1. MgMnVO4 [C2221]: r2SCAN+U energy separation to the next valence band of the same spin 0.00 eV